Calculated properties

formula	symmetry	system	theory	result
monoclinic HfTi3O8	C2/m	uniaxial strain ∥ [010]: +1.5%	GFN1-xTB (tight binding)	electron effective mass 1.29 m_e
orthorhombic NbMoO4	Pmn21	-	DFT (PBEsol)	volume 11.2 Å³/atom
vacancy-ordered double perovskite Rb2PdCl6	-	-	DFT (LDA)	electron effective mass 0.79 m_e
tetragonal HfWO5	I4mm	-	DFT (PBE)	formation energy -2.58 eV/atom